With PBEsol on r2SCAN+rVV10 geometries, we obtain for the Ru/o-Hf0.5Zr0.5O2/Ru stack in short circuit ((111)-oriented Pca2_1 film, (0001)-oriented metal) (6 cation planes thick, ordered alloy, hcp Ru strained to fit the film, abrupt single-domain model, polarization counted from cubic fluorite, polarized from bottom to top, with one O vacancy just above cation plane 1 from the bottom (by its place in the cubic fluorite), on a site that is fourfold in the bulk, one per 45 Å², neutral cell) (remark: not checked against measurements) an energy of vacancy formation (uncorrected, O2 reservoir at 0 K) of 4.55 eV.
With PBEsol with a finer k-mesh on r2SCAN+rVV10 geometries, we obtain for a shorted capacitor of polar (Pca21) Hf0.5Zr0.5O2 (001) between Co-ended CoSi2(001) electrodes (8 cation planes thick, ordered alloy, fluorite-type CoSi2 strained to fit the film, abrupt single-domain model, polarization counted from cubic fluorite, polarized from bottom to top, with one O vacancy in the outermost layer at the top interface, one per 53 Å², neutral cell) (remark: not checked against measurements; the electrode is strained by up to 5.1%) an energy of vacancy formation (uncorrected, O2 reservoir at 0 K) of 4.71 eV.
With PBEsol with a finer k-mesh on r2SCAN+rVV10 geometries, we obtain for a Pca2_1 Hf0.5Zr0.5O2(111) ferroelectric capacitor with Pt(111) electrodes under short-circuit boundary conditions (6 cation planes thick, ordered alloy, fcc Pt strained to fit the film, abrupt single-domain model, polarization counted from cubic fluorite, polarized from bottom to top, with one O vacancy in the outermost layer at the top interface, one per 45 Å², neutral cell) (remark: not checked against measurements; an electrode reconstructed) an energy of vacancy formation (uncorrected, O2 reservoir at 0 K) of 2.53 eV.
Calculations on a shorted capacitor of polar (Pca21) Hf0.5Zr0.5O2 (001) between IrAl(110) electrodes (8 cation planes thick, ordered alloy, CsCl-type IrAl strained to fit the film, abrupt single-domain model, polarization counted from cubic fluorite, polarized from bottom to top, with one O vacancy in the outermost layer at the top interface, one per 79 Å², neutral cell) with RPBE on r2SCAN+rVV10 geometries (remark: not checked against measurements) yield an energy of vacancy formation (uncorrected, O2 reservoir at 0 K) of 3.15 eV.